DFT results

P-3m1 ThCu2P2(0001) on Fd-3m Si(111) by r²SCAN+rVV10 -> d_min (film–substrate) 2.31 Å
ordered BeGeSb0.5P1.5 [No. 5] by HSE06 -> HSE06 conduction-band complexity factor 1.4, HSE06 electron effective mass along the lightest direction 0.28 m_0, me* (HSE06, heaviest direction) 0.99 m_0, minimum vertical separation between the two lowest conduction bands near the CBM (HSE06) 0.04 eV, assured Nv*K* for electrons (HSE06) 1.4, assured HSE06 electron DOS effective mass 0.50 m_0
cubic BaMoO3(211) slab by r²SCAN -> surface energy 1.37 J m-2
AlGaN (Al fraction 0.6875)/AlGaN (Al fraction 0.3125), coherently strained to (10−10)-oriented AlN by HSE06 with spin–orbit coupling (remark: this method failed a lab check: barrier for holes) -> Ev(Al0.6875Ga0.3125N) - Ev(Al0.3125Ga0.6875N) -0.345 eV
a-HfSiO4–Ir interface by r²SCAN (remark: a learned potential made the glass; this method failed a lab check: effective work function on HfO₂) -> effective work function 5.17 eV
Pm-3m TiRu(111) on P4/nmm WO3(001) by r²SCAN+rVV10 with HSE06 band edges (remark: this method failed a lab check: a barrier's change between two metals on one substrate) -> n-SBH -0.746 eV, p-SBH 2.41 eV
P63/mmc Ho(0001) on a P42/mnm IrO2(110) substrate by r²SCAN+rVV10 -> work of separation 6.05 J m-2, d_min (film–substrate) 2.15 Å, contact potential difference V_CPD -2.70 eV
R-3c Al2O3(0001) on a P63/mmc AgCoO2(0001) substrate by r²SCAN+rVV10 -> work of separation 1.03 J m-2, d_min (film–substrate) 2.20 Å, interface dipole -0.316 eV
P4/nmm BiOBr(001)/P63/m PrBr3(10-11) heterointerface by r²SCAN+rVV10 with HSE06 band edges (remark: 4f levels left out) -> Ev(BiOBr) - Ev(PrBr3) -0.532 eV, Ec(BiOBr) - Ec(PrBr3) -2.05 eV
Pm-3m LaCd(110) on an Im-3m Ta(110) substrate by r²SCAN+rVV10 -> work of separation 2.86 J m-2, d_min (film–substrate) 2.97 Å, contact potential difference V_CPD -1.79 eV
P-3m1 La2O2Se(01-11)/P4mm BaTiO3(100) heterointerface by r²SCAN+rVV10 with HSE06 band edges -> Ev(La2O2Se) - Ev(BaTiO3) 1.54 eV, Ec(La2O2Se) - Ec(BaTiO3) 1.51 eV
In0.1875Al0.8125As/InP on InP(110) by HSE06 with spin–orbit coupling -> Ec(InP) - Ec(In0.1875Al0.8125As) -0.521 eV, Ev(In0.1875Al0.8125As) - Ev(InP) 0.121 eV, calculated band gap of In0.1875Al0.8125As 1.78 eV, calculated band gap of InP 1.38 eV
Fm-3m PbTe(100) on a P63/mmc MoTe2(0001) substrate, lattice match 2 by r²SCAN+rVV10 -> work of separation 0.342 J m-2, d_min (film–substrate) 3.71 Å, interface dipole 0.0160 eV
Cmc21 Zn2PN3(100)/P63mc ZnO(10-10) heterointerface by r²SCAN+rVV10 with HSE06 band edges -> Ev(Zn2PN3) - Ev(ZnO) 0.690 eV, Ec(Zn2PN3) - Ec(ZnO) 2.38 eV
Fm-3m Ag(100) on a Fm-3m Li2S(111) substrate by r²SCAN+rVV10 (remark: this method failed a lab check: work of separation) -> work of separation 0.575 J m-2
ordered Mg0.5Zn0.5S [No. 33] by r²SCAN -> net spin moment 0.00 μB/atom